r²SCAN on HSE06 geometries gives a titanium–carbon defect pair (Ti_In–C_O) in bixbyite In2O3 (charge +2, spin 1/2, on the In site with 6 O at a mean 2.19 Å, about C1 symmetry, nucleus: In with 5 O at 2.12 to 2.16 Å, 3.46 Å from the atom with the most spin) (remark: the isotropic part lacks core polarization) an isotropic hyperfine coupling constant a_iso for ¹¹⁵In of 52.8 MHz and a b(¹¹⁵In) (A∥ = a + 2b) of 3.26 MHz.